Q: What does r2SCAN give for SrAg5Zn2 in #71?
A: The real part of the dielectric constant at a wavelength of 633 nm is -19 and the imaginary part of the dielectric function at 633 nm is 8.4.

Task: estimate the r2SCAN result for Pd3Pt5 in #123.
Answer: real part of the dielectric constant at a wavelength of 633 nm -24 and imaginary part of the dielectric function at 633 nm 21

Q: What does r2SCAN give for CaRh4In3 in #123?
A: The real part of the dielectric constant at a wavelength of 633 nm is -0.81 and the imaginary part of the dielectric function at 633 nm is 20.

Task: estimate the r2SCAN result for BaCaMg2Ag4 in #166.
Answer: real part of the dielectric constant at a wavelength of 633 nm -11 and imaginary part of the dielectric function at 633 nm 6.6

Q: What does r2SCAN give for CaPdZn2Ga in #44?
A: The real part of the dielectric constant at a wavelength of 633 nm is -14 and the imaginary part of the dielectric function at 633 nm is 12.

Q: What does r2SCAN give for AcPd4H6 in #1?
A: The real part of the dielectric constant at a wavelength of 633 nm is 3.8 and the imaginary part of the dielectric function at 633 nm is 10.

Task: estimate the r2SCAN result for VMoNi2 in #123.
Answer: real part of the dielectric constant at a wavelength of 633 nm -3.7 and imaginary part of the dielectric function at 633 nm 29

Task: estimate the r2SCAN result for Ti2NiRh5 in #55.
Answer: real part of the dielectric constant at a wavelength of 633 nm 1.8 and imaginary part of the dielectric function at 633 nm 45

Task: estimate the r2SCAN result for LaSc2MgAu4 in #166.
Answer: real part of the dielectric constant at a wavelength of 633 nm -9.8 and imaginary part of the dielectric function at 633 nm 9.1

Task: estimate the r2SCAN result for Hf8C2N3 in #12.
Answer: real part of the dielectric constant at a wavelength of 633 nm 1.5 and imaginary part of the dielectric function at 633 nm 15

Q: What does r2SCAN give for PdCu6Ag in P4/mmm?
A: The real part of the dielectric constant at a wavelength of 633 nm is -13 and the imaginary part of the dielectric function at 633 nm is 12.

Task: estimate the r²SCAN+rVV10 result for NaSbPo2 in #15.
Answer: real part of the dielectric constant at a wavelength of 633 nm 9.8 and imaginary part of the dielectric function at 633 nm 31

Task: estimate the r2SCAN result for CmAg5 in #216.
Answer: real part of the dielectric constant at a wavelength of 633 nm -11 and imaginary part of the dielectric function at 633 nm 16

Task: estimate the r2SCAN result for Mg7Ni2Cu2 in #12.
Answer: real part of the dielectric constant at a wavelength of 633 nm -17 and imaginary part of the dielectric function at 633 nm 22

Q: What does r2SCAN give for In2GaSn in P4/mmm?
A: The real part of the dielectric constant at a wavelength of 633 nm is -47 and the imaginary part of the dielectric function at 633 nm is 24.

Task: estimate the r2SCAN result for Fe2WGa in #225.
Answer: real part of the dielectric constant at a wavelength of 633 nm 6.7 and imaginary part of the dielectric function at 633 nm 24

Task: estimate the r2SCAN result for Sc2PtSi2 in #127.
Answer: real part of the dielectric constant at a wavelength of 633 nm 9.6 and imaginary part of the dielectric function at 633 nm 18

Q: What does r2SCAN give for NpGa3 in #221?
A: The real part of the dielectric constant at a wavelength of 633 nm is -5.4 and the imaginary part of the dielectric function at 633 nm is 38.

Task: estimate the r2SCAN result for Ta5Ru6Sb in #71.
Answer: real part of the dielectric constant at a wavelength of 633 nm 16 and imaginary part of the dielectric function at 633 nm 28

Q: What does r2SCAN give for SrAg5Ge2 in #71?
A: The real part of the dielectric constant at a wavelength of 633 nm is -4.6 and the imaginary part of the dielectric function at 633 nm is 13.

Q: What does r2SCAN give for Ti4Fe7Ge6 in #229?
A: The real part of the dielectric constant at a wavelength of 633 nm is 5.0 and the imaginary part of the dielectric function at 633 nm is 22.

Q: What does r2SCAN give for TlPdTeO6 in #163?
A: The real part of the dielectric constant at a wavelength of 633 nm is 5.5 and the imaginary part of the dielectric function at 633 nm is 2.5.

Q: What does r2SCAN give for MgGa6 in #123?
A: The real part of the dielectric constant at a wavelength of 633 nm is -46 and the imaginary part of the dielectric function at 633 nm is 37.

Q: What does r2SCAN give for ScHfAg in Cmcm?
A: The real part of the dielectric constant at a wavelength of 633 nm is 0.18 and the imaginary part of the dielectric function at 633 nm is 19.